Cd2Zn2S3Se (P3m1) / DFT-LDA / hole mass (harmonic mean over directions): 0.343 m_e
Sr3Ca3SiS8 (R-3m) / r2SCAN meta-GGA / hole mass (harmonic mean over directions): 0.651 m_e
CdGa2O4 (P-42m) / TASK (remark: doubtful) / hole mass (harmonic mean over directions): 1.063 m_e
Li2AlF5 (P4/mmm) / WC (remark: doubtful) / hole mass (harmonic mean over directions): 2.810 m_e